{"formula": "HfO2", "sg": "P21/c", "case": "baddeleyite lattice, a < b < c, β = 100°, stretched along [001], other σ_ij = 0", "xc": "r2SCAN", "interatomic distance of the most elongated Hf-O neighbor pair at 7.5% strain in tension [Å]": 2.439, "interatomic distance of the most elongated Hf-O neighbor pair at 7.8% strain in tension [Å]": 2.485}